AgCu2InSe4 (space group I-42m), with the lattice vectors of AgCd2InSe4 by DFT-r2SCAN => electronic density of states near the Fermi level (within about 0.2 eV) 0.906 states/eV per atom
MgRhCuIn (space group Pmmm) by DFT-r2SCAN => electronic density of states near the Fermi level (within about 0.2 eV) 0.447 states/eV per atom, Fermi-surface average of vF 6.112 10⁵ m/s, direction-averaged Drude plasma frequency 6.062 eV, direction-averaged resistivity scaling figure of merit (ρ0λ) 10.26 10⁻¹⁶ Ω m²
LaAgZn2 (space group F-43m) by DFT-HSE06 => electronic density of states near the Fermi level (within about 0.2 eV) 0.403 states/eV per atom, Fermi-surface average of vF 5.364 10⁵ m/s, G_VRH 7.54 GPa, Hill Young's modulus EH 21.74 GPa, elastic stiffness c11 85.60 GPa, elastic stiffness c12 49.99 GPa
MoCoSi (space group P-62m) by DFT-r2SCAN (remark: doubtful: the average over energy may be far from the value at the Fermi level itself, and can even change the other way) => electronic density of states near the Fermi level (within about 0.2 eV) 0.905 states/eV per atom
Ba2NbSnO6 (space group Fm-3m) by SCAN+rVV10 => electronic density of states near the Fermi level (within about 0.2 eV) 0.172 states/eV per atom
TaWMoN3 (space group R3) by DFT-r2SCAN => electronic density of states near the Fermi level (within about 0.2 eV) 0.478 states/eV per atom
CaCuSn (space group P4/nmm) by r2SCAN+SOC => electronic density of states near the Fermi level (within about 0.2 eV) 0.490 states/eV per atom
TiMo7 (space group Cmmm) by r2SCAN+D3(BJ)-ATM => electronic density of states near the Fermi level (within about 0.2 eV) 0.469 states/eV per atom
LaZnSn2Si (space group I4mm) by DFT (LDA) => electronic density of states near the Fermi level (within about 0.2 eV) 0.380 states/eV per atom
PtPdCu6 (space group P4/mmm), with the lattice vectors of PtNiCu6 by DFT-HSE06 => electronic density of states near the Fermi level (within about 0.2 eV) 0.280 states/eV per atom
L11 PtCu (space group R-3m) by r2SCAN+SOC => electronic density of states near the Fermi level (within about 0.2 eV) 0.403 states/eV per atom, Fermi-surface average of vF 7.129 10⁵ m/s, direction-averaged Drude plasma frequency 6.556 eV, ωp (basal plane) 7.383 eV, bare c-axis plasma frequency ωp,c 4.461 eV, direction-averaged resistivity scaling figure of merit (ρ0λ) 8.885 10⁻¹⁶ Ω m²
MoRh2Zn (space group P4/mmm) by DFT-PBEsol => electronic density of states near the Fermi level (within about 0.2 eV) 0.572 states/eV per atom, Fermi-surface average of vF 5.699 10⁵ m/s, G_VRH 117.1 GPa, Hill Young's modulus EH 301.6 GPa, elastic stiffness c11 431.3 GPa, elastic stiffness c12 119.5 GPa
In6Al2O (space group Fm-3m) by DFT-PBEsol => electronic density of states near the Fermi level (within about 0.2 eV) 0.470 states/eV per atom
SrMgZnGa2 (space group I-4m2) by WC => electronic density of states near the Fermi level (within about 0.2 eV) 0.428 states/eV per atom
SrLaPdIn (space group F-43m) by HSE12s => electronic density of states near the Fermi level (within about 0.2 eV) 0.653 states/eV per atom, Fermi-surface average of vF 4.290 10⁵ m/s
TaTiV2N4 (space group Pmm2) by DFT-PBEsol => electronic density of states near the Fermi level (within about 0.2 eV) 0.548 states/eV per atom, G_VRH 226.5 GPa, Hill Young's modulus EH 553.0 GPa, Poisson's ratio (Voigt–Reuss–Hill average) 0.221, speed of sound (longitudinal, polycrystalline) 8.540 km s⁻¹, vt (polycrystal) 5.113 km s⁻¹
Pt6SiGe (space group I-42m) by DFT-PBEsol => electronic density of states near the Fermi level (within about 0.2 eV) 0.276 states/eV per atom
SnSi3Ge4 (space group P3m1), under 0.5 GPa by optB88-vdW => electronic density of states near the Fermi level (within about 0.2 eV) 0.111 states/eV per atom
MgAgCu2 (space group I-4m2) by DFT (LDA) => electronic density of states near the Fermi level (within about 0.2 eV) 0.300 states/eV per atom, Fermi-surface average of vF 11.36 10⁵ m/s
YTi2Al6 (space group P6/mmm), with the lattice vectors of YSc2Al6 by r2SCAN+SOC => electronic density of states near the Fermi level (within about 0.2 eV) 0.489 states/eV per atom
SrAu4Ag (space group F-43m) by DFT-PBEsol (remark: doubtful) => electronic density of states near the Fermi level (within about 0.2 eV) 0.387 states/eV per atom
CaPt2SiGe (space group I4mm) by LAK => electronic density of states near the Fermi level (within about 0.2 eV) 0.457 states/eV per atom
rocksalt HgS (space group Fm-3m) by TASK => electronic density of states near the Fermi level (within about 0.2 eV) 0.406 states/eV per atom, Fermi-surface average of vF 5.231 10⁵ m/s
In5N4P (space group R3m), under 20 GPa by r2SCAN-L => electronic density of states near the Fermi level (within about 0.2 eV) 0.061 states/eV per atom